Computed values

compound, theory, energy from the start [eV]
"Si: the Si(001) surface with 1 C and 2 O added, structure 3de8dd", r²SCAN, -2.05